DFT results

Q: What does RPBE give for B replacing Si at the NiSi2(111)/α-quartz SiO2(0001) coincidence interface (Si-terminated NiSi2, O-terminated SiO2) (areal solute density 1/0.88 nm⁻², commensurate 7:4 surface cells, θ = 19.1°, ε(SiO2) = 2.4%, 2.4%) (remark: the same calculation in r2SCAN missed its lab check; an idealized interface, with no sites tried inside the SiO2; the partner has distorted; the conductor would break within itself first; the bare oxygen-rich face may have a lower form)?
A: The Rice-Wang change in the work of separation per solute atom (negative if embrittling) (solute on the NiSi2 fracture surface) is 0.13 eV.

Q: What does PBEsol give for Nb at the Σ3 (112)[1-10] symmetric tilt grain boundary in fcc Rh (one solute atom per 0.71 nm²) (remark: only its sign in r2SCAN was checked against measurements)?
A: The Rice-Wang change in the work of separation per solute atom (negative if embrittling) (solute at its most stable site on either fracture surface) is -0.29 eV.

Task: estimate the RPBE result for Zr at a Σ = 13 (510)[001] symmetric tilt GB in body-centred cubic Mo (area per solute atom of 0.76 nm²) (remark: only its sign in r2SCAN was checked against measurements).
Answer: Rice-Wang change in the work of separation per solute atom (negative if embrittling) (solute at its most stable site on either fracture surface) 0.04 eV

Q: What does PBEsol give for N dopant at the fcc-Cu Σ19[1-10](331) STGB (area per solute atom of 1.11 nm²) (remark: only its sign in r2SCAN was checked against measurements)?
A: The Rice-Wang change in the work of separation per solute atom (negative if embrittling) (solute at its most stable site on either fracture surface) is -0.38 eV.